Simulation summary

Task: estimate the HSE06 (relaxed in HSE06) result for self-trapped holes (a peroxide at charge +2) in amorphous Ga-Zn oxide (Ga:Zn = 1:2) (on atoms within a few Å of an O site at the top of the valence band, originally bonded to Ga at 1.82 Å, Zn at 1.90 Å, Zn at 1.92 Å, Fermi level at the conduction band minimum, against the perfect film) (remark: a learned potential made the glass; not checked against measurements, and a related check on crystals missed; one site in one model).
Answer: formation energy (charge +2) 3.83 eV

Task: estimate the r2SCAN+rVV10//rev-vdW-DF2 result for conversion of the ring species cyclo[CCCH2CHCCCHCH]* to cyclo[CCCHCHCCCHCH]* with release of H* onto Al/Ir-terminated IrAl(110) (remark: not checked against measurements).
Answer: reaction energy (each species adsorbed separately) -0.15 eV

Q: What does r²SCAN give for a Ga atom (neighbours O at 1.83 and 1.85 Å; H at 1.58 Å; nearest metal In at 3.11 Å; 1.58 Å from the defect) at an O vacancy holding one H (charge 0; as H on metal; the missing O was bonded to 3 Ga; nearest metals Ga at 1.8 Å, Ga at 2.1 Å, Ga at 2.3 Å, Ga at 3.2 Å and Ga at 3.3 Å) in amorphous In-Ga oxide (In:Ga = 1:5) (remark: a learned potential made the glass; it may ionize in a larger cell; this form is never the stable one in HSE06)?
A: The net s spin on the atom (in its PAW sphere) is 0.038 electrons, the net p spin on the atom (in its PAW sphere) is 0.068 electrons and the net d spin on the atom (in its PAW sphere) is 0.011 electrons.

Task: estimate the r2SCAN-D4//ωB97X-D3(BJ) result for gaseous WH2⁻ (sextet, anion of: tungsten dihydride).
Answer: electronic energy of the quartet relative to the sextet 0.29 eV

Q: What does optB86b-vdW on r2SCAN geometries give for copper diffusing by the vacancy mechanism in MoSi2 (molybdenum silicide) (I4/mmm, tetragonal) (occupying the Mo lattice site, associated with a missing Mo atom) (remark: the same calculation in r2SCAN missed its lab check; may not be converged with the cell's size; an upper bound)?
A: The activation energy of diffusion at a fixed vacancy concentration is 5.65 eV.

Q: What does harmonic transition-state theory on RPBE//rev-vdW-DF2 give for the formation of CH3C(C)CH2* and NH2* from CH3C(C)(CH2)NH2* on the Mo/N-terminated (001) facet of β-phase Mo2N?
A: The log10 of the forward rate constant in s⁻¹ (200 °C) is 5.1, the log10 of the forward rate constant in s⁻¹ (300 °C) is 6.8, the log10 of the forward rate constant in s⁻¹ (400 °C) is 8.0 and the log10 of the backward rate constant in s⁻¹ (300 °C, per site at unit coverages) is 1.8.

Q: What does scalar-relativistic Hartree-Fock give for the chromium–lanthanum neutral-atom pair in isolation (lowest potential curve found, separated-atom asymptote set to zero) (remark: not checked against measurements)?
A: The interaction energy (2.2 Å apart) is 2.374 eV.

Q: What does r²SCAN give for molybdenum on the hafnium site in baddeleyite-type HfO2 (charge state +2) (remark: such values missed their lab check)?
A: The initial-state O 1s binding-energy shift from the perfect crystal (one atom 1.8 Å from the defect's centre) is 2.00 eV, the initial-state O 1s binding-energy shift from the perfect crystal (one atom 1.9 Å from the defect's centre) is 1.62 eV, the initial-state O 1s binding-energy shift from the perfect crystal (one atom 2.0 Å from the defect's centre, the 3rd highest in value of 3 sorts there) is 1.07 eV, the initial-state O 1s binding-energy shift from the perfect crystal (one atom 2.0 Å from the defect's centre, the 2nd highest in value of 3 sorts there) is 1.19 eV, the initial-state O 1s binding-energy shift from the perfect crystal (one atom 2.0 Å from the defect's centre, the highest in value of 3 sorts there) is 1.30 eV and the initial-state O 1s binding-energy shift from the perfect crystal (one atom 2.2 Å from the defect's centre) is 0.82 eV.

Q: What does optB88-vdW//rev-vdW-DF2 give for the reaction Ti(CH3CH(CH3)O)4(g) + Si2Cl6(g) + H2(g) → TiSi2(s) + 4 CH3C(CH3)O(g) + 6 HCl(g) (remark: this method missed its lab check, putting depositions too far uphill)?
A: The electronic reaction energy is 10.67 eV, the reaction free energy with each gas at 1 bar (200 °C) is 4.76 eV, the reaction free energy with each gas at 1 bar (300 °C) is 3.68 eV and the reaction free energy with each gas at 1 bar (400 °C) is 2.61 eV.

Task: estimate the ωB97M-V/SMD//B3LYP-D4 result for the first transition state in the aqueous cleavage of the P-O bond of PO(OH)2-OPO(OH)2 (a cluster model of phosphosilicate glass) by acid hydrolysis with H3O⁺ (3 further explicit waters, etchant at 1 mol/L, associative path; at this point: P-O forms and H transfer).
Answer: P-O Wiberg bond order (bond to the leaving group) 0.68, intrinsic atomic orbital charge on the central P 2.27 e, intrinsic atomic orbital charge on the leaving O -0.94 e and P-O Wiberg bond order (forming bond) 0.26

Q: What does r2SCAN+rVV10 give for a full inhibitor layer of aniline (bound by aniline → C6H6N* + H*, opening a bond of the surface) on amorphous Si3N4 with 4.3 F and 4.3 NH per nm² (1.16 nm² cell, 3.4 molecules per nm²) (remark: one patch of a glass that a learned potential made; the slab has a lower form; this layer may not form)?
A: The highest occupied level of the slab (relative to vacuum) is -5.18 eV and the lowest unoccupied level of the slab (relative to vacuum) is -1.24 eV.

Task: estimate the r²SCAN result for a vacancy of N in Si2N2O (Cmc21) (charge +1) (remark: the vacancy's electrons may be shared out unevenly).
Answer: Bader charge of Si (one atom 3.2 Å from the defect's centre) 3.13 e, Bader charge of Si (one atom 3.3 Å from the defect's centre) 3.13 e, Bader charge of Si (one atom 3.5 Å from the defect's centre) 3.13 e and Bader charge of O (one atom 3.5 Å from the defect's centre) -1.64 e

Q: What does HISS give for interstitial H in amorphous In-Ga-Zn-O with an In:Ga:Zn atomic ratio of 5:1:3 (N = 168 atoms, sample 3, EF − E_CBM = 0, with respect to ½H2) (remark: a learned potential made the glass; not checked against measurements; the trap may ionise in a larger cell; includes a lasting rearrangement of the glass)?
A: The formation energy at the most stable site (charge -1, as a hydroxyl beside two trapped electrons) is 0.73 eV.

Q: What does r2SCAN+rVV10 give for Pd on Pt's site beside a vacancy of Se in free-standing monolayer 1T-PtSe2 (remark: a lower bound, as the guest's own compounds aren't counted; not checked against measurements)?
A: The formation energy when neutral (Pt-rich, with Pd from fcc Pd) is 1.73 eV and the formation energy when neutral (Se-rich, with Pd from fcc Pd) is 1.20 eV.

Task: estimate the r2SCAN+rVV10 result for polar Pca2₁ HfO2 containing Y on 12.5% of cation sites together with compensating O-site vacancies on 3.12% of O sites (0 GPa, Hf28Y4O62 quasirandom supercell, single configuration) (remark: not checked against measurements).
Answer: Hill bulk modulus 212 GPa and Hill shear modulus 93 GPa

Task: estimate the DFT-LDA result for polar orthorhombic (Pca21) HfO2 with In on 6.25% of the cation sites and compensating vacancies on 1.56% of the O sites ((111) film at +2% biaxial strain, one quasi-random Hf30In2O63 cell, single domain, axis 1 the long one and 3 along the polarization as counted from fluorite) (remark: not checked against measurements).
Answer: piezoelectric constant e33 -1.24 C/m², piezoelectric constant e31 -1.71 C/m², piezoelectric constant e32 -1.33 C/m², piezoelectric constant e15 -0.21 C/m² and piezoelectric constant e24 0.65 C/m²

Q: What does ωB97M-V//ωB97X-D3(BJ) give for the gas-phase abstraction Ru(CH2CHCHCH2)(PhEt) + OH → Ru(cyclo[C(CH2CH2)CHCHCHCHCH])(CH2CHCHCH2) + H2O (PhEt: ethylbenzene) (remark: this method missed its lab check on activation energies)?
A: The activation enthalpy at 298 K (from separated reactants, doublet path) is -16.3 kJ/mol.

Q: What does HSE give for a vacancy on the gallium sublattice in β-Ga2O3 (C2/m, monoclinic) (charge +1, spin 1, on the Ga site with 4 O at a mean 1.84 Å, about C1 symmetry, nucleus: Ga with 4 O at 1.80 to 1.99 Å, 6.39 Å from the atom with the most spin) (remark: a lower, rearranged state exists; the state is in doubt)?
A: The quadrupole coupling eQVzz/h of ⁶⁹Ga is 52.5 MHz, the field-gradient asymmetry η is 0.77, the net spin on the atom (in its Voronoi cell) is -0.001 electrons, the net s spin on the atom (in its PAW sphere) is -0.002 electrons, the net p spin on the atom (in its PAW sphere) is -0.003 electrons and the net d spin on the atom (in its PAW sphere) is 0.002 electrons.

Q: What does RPBE ΔSCF on r2SCAN+rVV10 geometries give for a Si atom (bonded to 2 C and 2 Cl) of intact adsorbed SiMe2Cl2 on RuAl(110) (clean surface) (θ = 1.00 nm⁻²) (remark: not checked against measurements; at best metastable, as a reacted form is lower)?
A: The core-level Si 2p3/2 binding-energy shift (relative to Si bonded to 2 C and 2 Cl in gaseous SiMe2Cl2, after adding the adsorbate-free surface's work function) is -1.10 eV.

Q: What does r2SCAN on PBEsol geometries give for randomly placed interstitial N atoms in Ru (P63/mmc, hexagonal) (defect-to-lattice-site ratio 12.0:100)?
A: The density of states at the Fermi level is 0.85 states/(eV atom).

Q: What does binary-encounter-Bethe (BEB) theory on Hartree-Fock orbitals with an ωB97M-V threshold give for gaseous Zr(OtBu)4 (name: tetrakis(tert-butoxo)zirconium) (remark: not checked against measurements; Hartree-Fock's electronic state may differ from DFT's)?
A: The total electron-impact ionization cross section at 10 eV is 0.245 Å², the total electron-impact ionization cross section at 12 eV is 1.06 Å², the total electron-impact ionization cross section at 15 eV is 4.39 Å², the total electron-impact ionization cross section at 20 eV is 15.2 Å², the total electron-impact ionization cross section at 30 eV is 32.2 Å² and the total electron-impact ionization cross section at 50 eV is 47.3 Å².

Task: estimate the rev-vdW-DF2 result for CH3NCH(ads) on CoSi2(111) with Si termination and a precoverage of 13.5 Si/nm² (supercell area of 1.12 nm²) (remark: the surface itself rearranges).
Answer: shortest bond from adsorbate C to surface Si 1.92 Å, shortest bond from adsorbate N to surface Si 1.76 Å, longest C-H bond length within the adsorbate 1.12 Å and longest C-N bond length within the adsorbate 1.46 Å

Task: estimate the LAK on r2SCAN geometries result for crystalline InAs (F-43m) containing 6.25 C_As impurities per hundred As sites (1.1×10²¹ cm⁻³) (periodic dopant array, charge state q = 0, cell fixed to the undoped r2SCAN+rVV10 lattice, no SOC) (remark: the same calculation in HSE06 missed its lab check).
Answer: rise of the absorption edge 0.329 eV, optical effective mass of the holes 0.541 m_e and unscreened plasma energy 1.68 eV

Q: What does optB88-vdW//rev-vdW-DF2 give for the reaction cyclo[CCHCH2CHCHCHCHCH]* → cyclo[CCCH2CHCHCHCHCH]* + H* on Si-terminated IrSi(011) (axes b < a < c) (remark: not checked against measurements)?
A: The reaction energy (each species adsorbed separately) is -0.03 eV.